Relaxed structures from a DFT study of the reaction O-H* + TiCl4 → O-TiCl3* + HCl (first ligand exchange) on hydroxylated bixbyite Y2O3(111), with 3.1 bridging OH per nm²

They can include metastable forms and reference structures, such as a clean host or a free molecule. Learned potentials proposed many of the starting structures, and made any amorphous part.

A slab (Cl4H12O78TiY48), relaxed in r2SCAN+rVV10 with the first 49 atoms held:
143
Lattice="14.9658 0 0 -7.4829 12.9608 0 0 0 27.5" pbc="T T F"
H -1.825 3.313 6.002
H 5.525 9.718 6.001
H -3.696 12.884 6
H 0.259 6.599 6.153
H -1.896 9.438 6.152
H 1.63 9.884 6.155
O -1.912 3.443 6.949
O 5.454 9.577 6.948
O -3.539 12.894 6.947
O 0.044 6.606 7.089
O -1.782 9.615 7.089
O 1.737 9.692 7.09
O 3.625 6.319 7.573
O -3.821 6.657 7.573
O 0.195 12.936 7.573
O 10.947 0.073 7.771
O 9.253 3.141 7.771
O 2.074 3.438 7.77
O 5.58 3.372 7.772
O 7.615 6.438 7.772
O 9.425 9.44 7.77
Y -1.958 5.545 8.085
Y 3.656 8.487 8.086
Y -1.699 11.879 8.085
Y 3.739 2.058 8.239
Y 7.326 2.067 8.162
Y 11.31 2.204 8.24
Y 9.509 5.306 8.162
Y 5.612 5.577 8.162
Y 7.398 8.688 8.24
Y 1.765 5.472 8.426
Y -0.001 8.637 8.361
Y -3.624 8.691 8.426
Y 1.857 11.748 8.427
Y 0.221 2.395 8.503
Y -5.519 11.567 8.505
Y 5.295 11.95 8.504
O 1.839 0.818 8.775
O 13.335 1.179 8.775
O 7.274 10.954 8.776
O 5.481 0.798 9.087
O 11.531 4.343 9.086
O -0.263 4.528 9.118
O 5.435 7.81 9.087
O 3.69 10.464 9.118
O -3.429 10.92 9.118
O -1.657 7.545 9.301
O 1.773 7.75 9.302
O -0.12 10.617 9.302
O 7.573 2.345 10.297
O 5.714 5.255 10.313
O 9.19 5.438 10.323
O 11.028 1.929 10.458
O 3.637 2.451 10.473
O 7.795 8.578 10.491
O -4.038 8.599 10.634
O 1.997 12.141 10.636
O 0.237 2.159 10.73
O 2.014 5.177 10.661
O -5.715 11.66 10.737
O 5.499 12.07 10.726
Y 2.107 0.94 11.104
Y 13.098 1.33 11.09
Y 7.251 10.664 11.102
Y 5.622 1.354 11.188
Y 11.004 4.184 11.184
Y 5.839 7.426 11.192
Y -0.009 4.338 11.345
Y -3.712 10.777 11.349
Y 3.722 10.783 11.339
Y 7.492 4.334 11.368
Y -2.114 7.644 11.431
Y 9.132 1.217 11.454
Y 3.965 4.451 11.482
Y 0.238 10.936 11.528
Y 1.848 7.303 11.584
Y 9.356 7.31 11.552
O 1.964 9.508 11.931
O 4.032 0.007 11.984
O 12.942 3.441 11.966
O 5.492 9.463 12.003
O -1.725 9.753 12.012
O 7.203 0.084 12.132
O -0.295 6.519 12.06
O 11.336 6.208 12.184
O 3.936 6.708 12.181
O 5.798 3.246 12.383
O 9.29 3.395 12.375
O 7.413 6.366 12.423
O 13.184 0.834 13.321
O 1.653 1.088 13.333
O 7.637 10.979 13.331
O 9.563 0.837 13.545
O 0.329 4.072 13.53
O -4.021 10.642 13.542
O 3.748 11.113 13.545
O 3.458 4.269 13.569
O 9.586 7.833 13.731
O 0.238 10.754 13.751
O 1.634 7.448 13.872
Y -1.736 3.069 14.163
Y 2.124 9.653 14.232
Y 5.591 9.854 14.212
Y -3.887 12.903 14.198
Y -1.85 10.174 14.269
Y 7.482 12.959 14.287
Y -0.067 6.085 14.358
Y 3.663 6.427 14.426
Y 0.135 12.944 14.396
Y 9.357 2.992 14.523
Y 5.463 3.327 14.537
Y 11.119 6.31 14.474
Y 11.316 0.119 14.581
Y 1.996 3.043 14.579
O -2.064 5.124 14.559
Y 7.606 6.58 14.583
Y 9.131 9.801 14.552
O -1.913 12.259 14.749
O 7.357 2.195 14.893
O 9.298 5.175 14.909
O 5.707 5.503 14.924
O -1.981 7.889 14.944
O 4.005 8.565 14.861
O 3.843 1.95 15.069
O 11.373 2.297 15.073
O 7.273 8.689 15.06
O -0.034 2.018 15.545
O 5.748 11.891 15.545
O -5.749 12.031 15.529
O 1.97 5.161 15.637
O 2.026 12.033 15.678
H -0.245 2.032 16.483
H 1.754 5.386 16.546
Cl -3.724 9.831 16.525
H 5.856 11.699 16.481
H -5.516 12.056 16.462
Cl -0.21 9.622 16.603
H 1.853 11.801 16.594
O -3.54 6.775 16.743
Ti -2.043 7.931 16.781
Cl -0.434 6.267 17.162
H 11.022 6.564 17.59
Cl -2.265 8.316 19.041

A slab (Cl4H12O78TiY48), relaxed in r2SCAN+rVV10 with the first 49 atoms held:
143
Lattice="14.9658 0 0 -7.4829 12.9608 0 0 0 27.5" pbc="T T F"
H -1.825 3.313 6.002
H 5.525 9.718 6.001
H -3.696 12.884 6
H 0.259 6.599 6.153
H -1.896 9.438 6.152
H 1.63 9.884 6.155
O -1.912 3.443 6.949
O 5.454 9.578 6.948
O -3.539 12.894 6.947
O 0.044 6.606 7.089
O -1.782 9.615 7.089
O 1.737 9.692 7.09
O 3.625 6.319 7.573
O -3.821 6.657 7.573
O 0.195 12.936 7.573
O 10.947 0.073 7.771
O 9.253 3.142 7.771
O 2.074 3.438 7.77
O 5.58 3.372 7.772
O 7.615 6.438 7.772
O 9.425 9.44 7.77
Y -1.958 5.546 8.085
Y 3.656 8.487 8.086
Y -1.699 11.879 8.085
Y 3.739 2.058 8.239
Y 7.326 2.067 8.162
Y 11.31 2.204 8.24
Y 9.509 5.306 8.162
Y 5.612 5.577 8.162
Y 7.398 8.688 8.24
Y 1.765 5.472 8.426
Y -0.001 8.637 8.362
Y -3.624 8.691 8.426
Y 1.857 11.748 8.427
Y 0.221 2.395 8.503
Y -5.519 11.567 8.505
Y 5.295 11.95 8.504
O 1.839 0.818 8.775
O 13.334 1.179 8.775
O 7.274 10.954 8.776
O 5.481 0.798 9.087
O 11.531 4.343 9.086
O -0.264 4.528 9.118
O 5.435 7.81 9.087
O 3.69 10.464 9.118
O -3.429 10.92 9.118
O -1.657 7.545 9.301
O 1.773 7.75 9.302
O -0.12 10.617 9.302
O 7.568 2.319 10.305
O 5.705 5.246 10.311
O 9.175 5.409 10.311
O 11.027 1.923 10.471
O 3.641 2.444 10.478
O 7.782 8.582 10.489
O 2.049 5.156 10.641
O 1.978 12.157 10.637
O 0.234 2.142 10.733
O -4.045 8.601 10.651
O -5.729 11.682 10.737
O 5.498 12.081 10.731
Y 2.098 0.945 11.096
Y 13.096 1.34 11.107
Y 7.25 10.666 11.113
Y 5.615 1.356 11.186
Y 10.994 4.186 11.186
Y 5.84 7.426 11.193
Y 0.011 4.324 11.329
Y -3.738 10.771 11.34
Y 3.72 10.802 11.325
Y 7.487 4.328 11.361
Y 9.134 1.227 11.466
Y 3.972 4.451 11.493
Y 1.871 7.297 11.541
Y 9.345 7.298 11.527
Y -2.109 7.657 11.525
Y 0.217 10.943 11.526
O -0.219 6.477 11.915
O 1.951 9.527 11.916
O -1.74 9.88 11.899
O 4.03 0.024 12.018
O 12.938 3.463 11.997
O 5.474 9.471 11.99
O 7.177 0.081 12.209
O 11.297 6.169 12.193
O 3.944 6.703 12.191
O 5.789 3.237 12.391
O 9.275 3.383 12.383
O 7.396 6.333 12.401
O 13.186 0.852 13.344
O 7.631 10.989 13.348
O 1.65 1.087 13.353
O 0.293 4.117 13.531
O 3.737 11.14 13.527
O 9.557 0.827 13.566
O 3.44 4.284 13.594
O -4.006 10.689 13.564
O 9.508 7.844 13.65
O 1.634 7.47 13.841
O -1.865 7.766 13.789
O 0.174 10.713 13.826
Y -1.743 3.143 14.204
Y -0.204 6.249 14.18
Y 2.142 9.657 14.168
Y -1.911 9.914 14.152
Y 5.588 9.858 14.197
Y -3.98 12.924 14.169
Y 7.468 12.954 14.312
Y 3.647 6.439 14.431
Y -3.73 6.515 14.427
Y 0.206 12.947 14.398
Y 9.373 3.062 14.542
Y 5.455 3.33 14.54
Y 11.34 0.143 14.581
Y 1.953 3.101 14.593
Y 7.635 6.566 14.558
Y 9.122 9.746 14.618
O -2.055 5.169 14.82
O 7.362 2.177 14.91
O 9.394 5.243 14.887
O 5.703 5.492 14.919
O 3.98 8.582 14.862
O 7.221 8.658 14.977
O 3.827 1.942 15.062
O 11.362 2.309 15.072
O -1.943 12.182 15.082
O -3.68 8.883 15.547
O -5.717 12.018 15.536
O -0.046 2.037 15.556
O 5.736 11.892 15.559
O 1.88 5.22 15.691
O 2.025 12.018 15.689
H -2.08 12.179 16.042
H -0.253 2.046 16.495
H 5.854 11.677 16.488
H -5.515 12.014 16.478
H 1.762 5.386 16.63
H 1.908 11.84 16.627
Cl -0.95 9.006 16.742
Ti -3.412 8.977 17.211
Cl 9.226 9.212 17.573
Cl -3.324 6.816 17.853
Cl -3.136 11.168 17.936

A slab (H12O78Y48), relaxed in r2SCAN+rVV10 with the first 49 atoms held:
138
Lattice="14.9658 0 0 -7.4829 12.9608 0 0 0 27.5" pbc="T T F"
H -1.825 3.313 6.002
H 5.525 9.718 6.001
H -3.696 12.884 6
H 0.259 6.599 6.153
H -1.896 9.438 6.152
H 1.63 9.884 6.155
O -1.912 3.443 6.949
O 5.454 9.578 6.948
O -3.539 12.894 6.947
O 0.044 6.606 7.089
O -1.782 9.615 7.089
O 1.737 9.692 7.09
O 3.625 6.319 7.573
O -3.821 6.657 7.573
O 0.195 12.936 7.573
O 10.947 0.073 7.771
O 9.253 3.142 7.771
O 2.074 3.438 7.77
O 5.58 3.372 7.772
O 7.615 6.438 7.772
O 9.425 9.44 7.77
Y -1.958 5.546 8.085
Y 3.656 8.487 8.086
Y -1.699 11.879 8.085
Y 3.739 2.058 8.239
Y 7.326 2.067 8.162
Y 11.31 2.204 8.24
Y 9.509 5.306 8.162
Y 5.612 5.577 8.162
Y 7.398 8.688 8.24
Y 1.765 5.472 8.426
Y -0.001 8.637 8.362
Y -3.624 8.691 8.426
Y 1.857 11.748 8.427
Y 0.221 2.395 8.503
Y -5.519 11.567 8.505
Y 5.295 11.95 8.504
O 1.839 0.818 8.775
O 13.334 1.179 8.775
O 7.274 10.954 8.776
O 5.481 0.798 9.087
O 11.531 4.343 9.086
O -0.264 4.528 9.118
O 5.435 7.81 9.087
O 3.69 10.464 9.118
O -3.429 10.92 9.118
O -1.657 7.545 9.301
O 1.773 7.75 9.302
O -0.12 10.617 9.302
O 7.575 2.305 10.309
O 5.702 5.235 10.306
O 9.174 5.388 10.306
O 11.027 1.927 10.479
O 3.645 2.447 10.473
O 7.777 8.58 10.475
O 2.057 5.151 10.639
O -4.039 8.614 10.639
O 0.231 2.141 10.73
O -5.73 11.69 10.731
O 1.97 12.144 10.654
O 5.495 12.081 10.737
Y 2.096 0.948 11.082
Y 13.092 1.342 11.113
Y 7.254 10.662 11.127
Y 5.623 1.354 11.182
Y 11.001 4.208 11.199
Y 5.843 7.422 11.188
Y 0.013 4.316 11.32
Y -3.732 10.779 11.318
Y 3.727 10.8 11.333
Y 7.489 4.323 11.36
Y 9.141 1.22 11.472
Y 3.977 4.444 11.491
Y 1.882 7.291 11.534
Y 9.349 7.292 11.484
Y -2.091 7.667 11.525
Y 0.186 10.918 11.571
O -0.197 6.469 11.891
O 1.946 9.526 11.931
O -1.777 9.887 11.946
O 4.029 0.043 11.997
O 12.94 3.474 12.007
O 5.485 9.455 12.014
O 7.171 0.061 12.23
O 11.323 6.206 12.18
O 3.948 6.695 12.191
O 5.793 3.227 12.397
O 9.278 3.39 12.398
O 7.378 6.32 12.387
O 7.602 11.006 13.339
O 13.183 0.871 13.351
O 1.657 1.1 13.351
O 0.295 4.103 13.526
O -4.036 10.761 13.525
O 3.764 11.135 13.541
O 9.552 0.819 13.574
O 3.449 4.272 13.598
O 9.437 7.815 13.561
O -1.755 7.77 13.792
O 1.657 7.46 13.857
O 0.151 10.675 13.932
Y -0.185 6.226 14.142
Y -3.992 12.951 14.129
Y -1.759 3.181 14.221
Y 2.171 9.651 14.156
Y 5.667 9.85 14.225
Y -2.112 9.858 14.253
Y 7.467 12.94 14.291
Y 3.67 6.439 14.426
Y 0.212 12.927 14.404
Y 5.463 3.334 14.541
Y 7.657 6.589 14.542
Y -3.716 6.686 14.48
Y 11.35 0.153 14.572
Y 1.954 3.099 14.591
Y 9.37 3.096 14.556
Y 9.332 9.658 14.667
O 7.361 2.167 14.941
O -2.041 5.212 14.877
O 9.392 5.279 14.942
O 5.715 5.491 14.922
O 4.02 8.576 14.872
O 3.834 1.935 15.103
O 11.352 2.325 15.086
O 7.32 8.685 15.12
O -1.983 12.189 15.168
O -3.751 8.773 15.428
O -0.042 2.042 15.563
O 5.745 11.908 15.573
O -5.693 12.016 15.558
O 1.903 5.204 15.707
O 2.052 12.055 15.731
H -2.115 12.553 16.051
H -0.275 2.05 16.495
H 5.855 11.695 16.503
H -5.574 12.222 16.489
H 1.792 5.346 16.651
H 1.984 11.909 16.678

A slab (Cl3H11O78TiY48), relaxed in r2SCAN+rVV10 with the first 49 atoms held:
141
Lattice="14.9658 0 0 -7.4829 12.9608 0 0 0 27.5" pbc="T T F"
H -1.825 3.313 6.002
H 5.525 9.718 6.001
H -3.696 12.884 6
H 0.259 6.599 6.153
H -1.896 9.438 6.152
H 1.63 9.884 6.155
O -1.912 3.443 6.949
O 5.454 9.577 6.948
O -3.539 12.894 6.947
O 0.044 6.606 7.089
O -1.782 9.615 7.089
O 1.737 9.692 7.09
O 3.625 6.319 7.573
O -3.821 6.657 7.573
O 0.195 12.936 7.573
O 10.947 0.073 7.771
O 9.253 3.141 7.771
O 2.074 3.438 7.77
O 5.58 3.372 7.772
O 7.615 6.438 7.772
O 9.425 9.44 7.77
Y -1.958 5.545 8.085
Y 3.656 8.487 8.086
Y -1.699 11.879 8.085
Y 3.739 2.058 8.239
Y 7.326 2.067 8.162
Y 11.31 2.204 8.24
Y 9.509 5.306 8.162
Y 5.612 5.577 8.162
Y 7.398 8.688 8.24
Y 1.765 5.472 8.426
Y -0.001 8.637 8.361
Y -3.624 8.691 8.426
Y 1.857 11.748 8.427
Y 0.221 2.395 8.503
Y -5.519 11.567 8.505
Y 5.295 11.95 8.504
O 1.839 0.818 8.775
O 13.335 1.179 8.775
O 7.274 10.954 8.776
O 5.481 0.798 9.087
O 11.531 4.343 9.086
O -0.263 4.528 9.118
O 5.435 7.81 9.087
O 3.69 10.464 9.118
O -3.429 10.92 9.118
O -1.657 7.545 9.301
O 1.773 7.75 9.302
O -0.12 10.617 9.302
O 7.58 2.289 10.315
O 5.723 5.235 10.297
O 9.166 5.387 10.306
O 11.022 1.917 10.481
O 3.644 2.429 10.461
O 7.777 8.589 10.474
O 2.032 5.149 10.633
O 1.985 12.145 10.634
O 0.23 2.156 10.733
O -4.026 8.626 10.652
O -5.722 11.674 10.735
O 5.478 12.081 10.741
Y 2.095 0.942 11.107
Y 13.1 1.349 11.105
Y 7.252 10.668 11.107
Y 5.608 1.335 11.183
Y 10.988 4.186 11.189
Y 5.826 7.421 11.194
Y 0.005 4.337 11.345
Y -3.713 10.796 11.348
Y 7.483 4.313 11.369
Y 3.974 4.432 11.446
Y 3.716 10.797 11.359
Y 0.218 10.934 11.442
Y 9.139 1.211 11.502
Y 1.866 7.267 11.536
Y 9.336 7.299 11.483
Y -2.118 7.688 11.538
O -0.237 6.505 11.914
O 4.016 0.022 11.999
O 12.939 3.474 11.999
O 1.869 9.539 11.966
O 5.478 9.482 11.991
O -1.683 9.945 12.041
O 3.939 6.665 12.132
O 7.181 0.01 12.196
O 11.285 6.18 12.161
O 5.782 3.212 12.367
O 9.277 3.368 12.404
O 7.384 6.333 12.385
O 13.181 0.861 13.336
O 1.622 1.101 13.335
O 7.618 10.984 13.347
O 3.435 4.227 13.526
O -4.077 10.638 13.534
O 9.513 0.77 13.61
O 0.273 4.182 13.57
O 9.456 7.84 13.58
O 3.738 11.109 13.617
O -1.95 7.78 13.749
O 1.688 7.341 13.833
Y -1.738 3.195 14.208
Y -0.277 6.33 14.193
Y 2.335 9.419 14.232
Y 5.676 9.876 14.213
Y -3.912 12.898 14.199
Y 0.001 0.003 14.301
Y -2.111 9.924 14.324
Y 7.449 0.112 14.423
Y 3.685 6.315 14.413
Y -3.777 6.569 14.402
Y 11.376 0.198 14.547
Y 5.409 3.32 14.52
Y 7.62 6.576 14.544
Y 1.947 3.088 14.59
Y 9.358 3.071 14.564
Y 9.161 9.722 14.594
O 4.192 8.416 14.679
O 0.33 10.644 14.717
O -2.101 5.21 14.846
O -1.978 12.136 14.759
O 7.313 2.24 14.863
O 9.362 5.26 14.909
O 5.73 5.449 14.893
O 11.364 2.35 15.025
O 3.798 1.938 15.071
O 7.294 8.678 15.11
O -0.057 2.035 15.553
O 5.749 11.93 15.56
O -5.712 11.982 15.56
O -3.898 8.767 15.652
O 2.14 5.081 15.782
H -0.27 2.053 16.49
Cl -0.75 8.376 16.487
O 2.075 9.61 16.519
Ti 0.605 10.409 16.539
H 5.778 11.743 16.503
H -5.585 12.163 16.495
Cl 1.828 12.69 16.546
H -3.605 8.733 16.569
H 1.998 5.295 16.707
Cl -0.517 11.152 18.394

A slab (Cl3H11O78TiY48), relaxed in r2SCAN+rVV10 with the first 49 atoms held:
141
Lattice="14.9658 0 0 -7.4829 12.9608 0 0 0 27.5" pbc="T T F"
H -1.825 3.313 6.002
H 5.525 9.718 6.001
H -3.696 12.884 6
H 0.259 6.599 6.153
H -1.896 9.438 6.152
H 1.63 9.884 6.155
O -1.912 3.443 6.949
O 5.454 9.578 6.948
O -3.539 12.894 6.947
O 0.044 6.606 7.089
O -1.782 9.615 7.089
O 1.737 9.692 7.09
O 3.625 6.319 7.573
O -3.821 6.657 7.573
O 0.195 12.936 7.573
O 10.947 0.073 7.771
O 9.253 3.142 7.771
O 2.074 3.438 7.77
O 5.58 3.372 7.772
O 7.615 6.438 7.772
O 9.425 9.44 7.77
Y -1.958 5.546 8.085
Y 3.656 8.487 8.086
Y -1.699 11.879 8.085
Y 3.739 2.058 8.239
Y 7.326 2.067 8.162
Y 11.31 2.204 8.24
Y 9.509 5.306 8.162
Y 5.612 5.577 8.162
Y 7.398 8.688 8.24
Y 1.765 5.472 8.426
Y -0.001 8.637 8.362
Y -3.624 8.691 8.426
Y 1.857 11.748 8.427
Y 0.221 2.395 8.503
Y -5.519 11.567 8.505
Y 5.295 11.95 8.504
O 1.839 0.818 8.775
O 13.334 1.179 8.775
O 7.274 10.954 8.776
O 5.481 0.798 9.087
O 11.531 4.343 9.086
O -0.264 4.528 9.118
O 5.435 7.81 9.087
O 3.69 10.464 9.118
O -3.429 10.92 9.118
O -1.657 7.545 9.301
O 1.773 7.75 9.302
O -0.12 10.617 9.302
O 7.58 2.289 10.314
O 5.723 5.235 10.296
O 9.166 5.386 10.305
O 11.023 1.916 10.481
O 3.643 2.429 10.46
O 7.777 8.589 10.474
O 2.032 5.149 10.632
O 1.985 12.144 10.634
O 0.23 2.156 10.733
O -4.026 8.626 10.652
O -5.722 11.675 10.736
O 5.478 12.081 10.741
Y 2.095 0.942 11.107
Y 13.1 1.349 11.105
Y 7.251 10.668 11.107
Y 5.608 1.336 11.183
Y 10.989 4.186 11.189
Y 5.826 7.421 11.194
Y 0.006 4.337 11.345
Y -3.713 10.796 11.347
Y 7.483 4.312 11.369
Y 3.974 4.432 11.445
Y 3.717 10.796 11.359
Y 0.219 10.934 11.442
Y 9.14 1.211 11.502
Y 1.866 7.266 11.537
Y 9.336 7.298 11.482
Y -2.12 7.688 11.537
O -0.238 6.506 11.913
O 4.016 0.022 11.998
O 12.94 3.474 11.999
O 1.869 9.538 11.967
O 5.478 9.482 11.991
O -1.683 9.945 12.041
O 3.938 6.665 12.131
O 7.181 0.01 12.195
O 11.284 6.18 12.16
O 5.783 3.212 12.367
O 9.278 3.368 12.403
O 7.384 6.332 12.384
O 13.181 0.861 13.336
O 1.622 1.1 13.335
O 7.617 10.984 13.347
O 3.435 4.227 13.524
O -4.077 10.638 13.534
O 9.513 0.769 13.609
O 0.274 4.185 13.572
O 9.455 7.84 13.578
O 3.737 11.108 13.617
O -1.951 7.781 13.747
O 1.687 7.338 13.836
Y -1.737 3.196 14.209
Y -0.282 6.333 14.19
Y 2.334 9.418 14.233
Y 5.676 9.876 14.213
Y -3.912 12.898 14.199
Y 0.002 0.004 14.302
Y -2.111 9.925 14.323
Y 7.449 0.112 14.421
Y 3.687 6.313 14.414
Y -3.779 6.569 14.402
Y 11.377 0.198 14.546
Y 5.41 3.32 14.52
Y 7.62 6.576 14.543
Y 1.949 3.088 14.59
Y 9.359 3.071 14.563
Y 9.161 9.722 14.594
O 4.192 8.416 14.679
O 0.331 10.646 14.716
O -2.103 5.211 14.846
O -1.977 12.135 14.76
O 7.314 2.24 14.862
O 9.362 5.26 14.907
O 5.731 5.449 14.891
O 11.364 2.349 15.024
O 3.8 1.937 15.069
O 7.294 8.678 15.109
O -0.056 2.035 15.552
O 5.749 11.929 15.56
O -5.711 11.982 15.56
O -3.899 8.764 15.651
O 2.165 5.07 15.791
H -0.267 2.053 16.49
Cl -0.753 8.383 16.486
O 2.073 9.61 16.52
Ti 0.606 10.414 16.539
H 5.779 11.744 16.503
H -5.583 12.159 16.497
Cl 1.825 12.692 16.546
H -3.606 8.731 16.568
H 2.018 5.285 16.715
Cl -0.516 11.15 18.399

A slab (Cl3H11O78TiY48), relaxed in r2SCAN+rVV10 with the first 49 atoms held:
141
Lattice="14.9658 0 0 -7.4829 12.9608 0 0 0 27.5" pbc="T T F"
H -1.825 3.313 6.002
H 5.525 9.718 6.001
H -3.696 12.884 6
H 0.259 6.599 6.153
H -1.896 9.438 6.152
H 1.63 9.884 6.155
O -1.912 3.443 6.949
O 5.454 9.577 6.948
O -3.539 12.894 6.947
O 0.044 6.606 7.089
O -1.782 9.615 7.089
O 1.737 9.692 7.09
O 3.625 6.319 7.573
O -3.821 6.657 7.573
O 0.195 12.936 7.573
O 10.947 0.073 7.771
O 9.253 3.141 7.771
O 2.074 3.438 7.77
O 5.58 3.372 7.772
O 7.615 6.438 7.772
O 9.425 9.44 7.77
Y -1.958 5.545 8.085
Y 3.656 8.487 8.086
Y -1.699 11.879 8.085
Y 3.739 2.058 8.239
Y 7.326 2.067 8.162
Y 11.31 2.204 8.24
Y 9.509 5.306 8.162
Y 5.612 5.577 8.162
Y 7.398 8.688 8.24
Y 1.765 5.472 8.426
Y -0.001 8.637 8.361
Y -3.624 8.691 8.426
Y 1.857 11.748 8.427
Y 0.221 2.395 8.503
Y -5.519 11.567 8.505
Y 5.295 11.95 8.504
O 1.839 0.818 8.775
O 13.335 1.179 8.775
O 7.274 10.954 8.776
O 5.481 0.798 9.087
O 11.531 4.343 9.086
O -0.263 4.528 9.118
O 5.435 7.81 9.087
O 3.69 10.464 9.118
O -3.429 10.92 9.118
O -1.657 7.545 9.301
O 1.773 7.75 9.302
O -0.12 10.617 9.302
O 7.568 2.352 10.295
O 5.71 5.254 10.315
O 9.184 5.437 10.322
O 11.032 1.928 10.453
O 3.635 2.452 10.473
O 7.795 8.578 10.49
O -4.037 8.603 10.643
O 2.006 12.145 10.63
O 0.235 2.158 10.729
O 2.016 5.175 10.66
O -5.718 11.664 10.738
O 5.502 12.068 10.727
Y 2.104 0.943 11.103
Y 13.098 1.329 11.089
Y 7.253 10.662 11.103
Y 5.621 1.355 11.188
Y 11.002 4.183 11.179
Y 5.837 7.425 11.193
Y -0.012 4.338 11.339
Y -3.718 10.779 11.349
Y 3.726 10.783 11.339
Y 9.133 1.223 11.445
Y 7.49 4.336 11.374
Y 3.963 4.451 11.487
Y -2.113 7.655 11.456
Y 0.25 10.948 11.513
Y 1.849 7.303 11.578
Y 9.354 7.309 11.552
O 1.969 9.507 11.925
O 4.027 0.009 11.986
O 12.939 3.439 11.969
O 5.496 9.463 12.007
O -1.718 9.789 11.981
O 7.208 0.093 12.121
O -0.29 6.513 12.052
O 11.336 6.201 12.169
O 3.935 6.707 12.186
O 5.791 3.247 12.388
O 9.29 3.39 12.367
O 7.405 6.37 12.425
O 13.192 0.825 13.319
O 1.652 1.09 13.338
O 7.653 10.966 13.337
O 9.571 0.836 13.532
O 0.326 4.066 13.521
O 3.75 11.108 13.548
O 3.448 4.274 13.58
O -4.013 10.643 13.563
O 9.578 7.828 13.733
O 0.261 10.778 13.734
O 1.635 7.449 13.865
Y -1.733 3.064 14.164
Y 2.123 9.649 14.228
Y 5.591 9.85 14.216
Y -1.819 10.223 14.22
Y -3.891 12.914 14.198
Y -0.07 6.083 14.341
Y 7.484 12.951 14.287
Y 7.633 -0.001 14.391
Y 3.652 6.428 14.427
Y 9.354 2.983 14.517
Y 5.458 3.328 14.542
Y 11.091 6.263 14.46
Y 11.319 0.119 14.578
Y 1.985 3.046 14.584
O -2.055 5.11 14.6
Y 7.593 6.578 14.589
Y 9.133 9.79 14.563
O -1.958 7.89 14.667
O -1.905 12.299 14.723
O 7.354 2.197 14.892
O 9.257 5.15 14.87
O 5.692 5.504 14.932
O 4.004 8.563 14.866
O 3.831 1.957 15.085
O 11.375 2.294 15.066
O 7.274 8.695 15.075
O -0.033 2.007 15.549
O 5.752 11.888 15.545
O -5.74 12.015 15.542
O 1.906 5.175 15.641
O 2.028 12.07 15.684
H -0.257 2.028 16.484
H 1.689 5.406 16.549
Ti -2.158 7.903 16.46
H 5.857 11.694 16.481
H -5.53 12.088 16.477
O -3.533 6.946 16.609
Cl -0.226 9.657 16.573
Cl -3.574 9.889 16.624
H 1.843 11.811 16.591
Cl -0.516 6.41 17.231
